At the HSE06 on r2SCAN geometries level, a Zn atom (neighbours O at 1.88, 1.89 and 1.91 Å; nearest metal Ga at 3.02 Å; 2.06 Å from the defect) at an O vacancy (charge +1; the missing O was bonded to 2 Ga and 1 Zn; nearest metals Ga at 1.8 Å, Zn at 2.1 Å, Ga at 2.5 Å, In at 3.4 Å and In at 3.7 Å) in amorphous InGaZnO4 of low density (5.24 g/cm³) (remark: not checked against measurements; a learned potential made the glass; the isotropic part lacks core polarization; this form is never the stable one in HSE06) shows an isotropic ⁶⁷Zn hyperfine coupling of 8.2 MHz, a principal ⁶⁷Zn hyperfine value (smallest in size) of 3.8 MHz, a principal ⁶⁷Zn hyperfine value (middle in size) of 5.1 MHz and a principal ⁶⁷Zn hyperfine value (largest in size) of 15.5 MHz.
According to r²SCAN, a Zn atom (neighbours O at 1.93, 1.97, 2.03 and 2.08 Å; nearest metal Zn at 2.86 Å; 4.25 Å from the defect) at an O vacancy (charge +1; the missing O was bonded to 2 Ga and 1 Zn; nearest metals Ga at 1.6 Å, Ga at 1.9 Å, Zn at 2.2 Å, Zn at 3.0 Å and Zn at 3.4 Å) in amorphous Ga-Zn oxide (Ga:Zn = 1:5) (remark: not checked against measurements; a learned potential made the glass; the structure isn't a minimum in HSE06; the isotropic part lacks core polarization; this form is never the stable one in HSE06) has an isotropic ⁶⁷Zn hyperfine coupling of 6.7 MHz, a principal ⁶⁷Zn hyperfine value (smallest in size) of 6.1 MHz, a principal ⁶⁷Zn hyperfine value (middle in size) of 6.2 MHz and a principal ⁶⁷Zn hyperfine value (largest in size) of 7.8 MHz.